DFT results

At the r2SCAN level, a dilute Cl impurity in ordered Zr0.25Ti0.75N (Cmmm) shows a ΔH_sol(Cl on N site) of 0.67 eV, an enthalpy of solution of Cl substituting for N at the solubility limit of 3.19 eV and a relaxation volume of Cl on the N site of 12.2 Å³. According to r2SCAN, a dilute Cl impurity in ZnTi3N2 (P63/mmc) has a ΔH_sol(Cl on N site) of 1.07 eV, an enthalpy of solution of Cl substituting for N at the solubility limit of 3.55 eV and a relaxation volume of Cl on the N site of 7.2 Å³.